DFT results

r²SCAN+U run on rhombohedral Ba5Mn3Os2O15 (R-3m, no. 166) finished: bulk elastic modulus = 114 GPa
r²SCAN run on tetragonal CrH2 (I4/mmm, no. 139) finished: bulk elastic modulus = 99 GPa
r²SCAN run on Os5Ir2B7 (P-6m2) finished: bulk elastic modulus = 361 GPa
r²SCAN+U run on orthorhombic ZnWO3 (Fddd, no. 70) finished: bulk elastic modulus = 178 GPa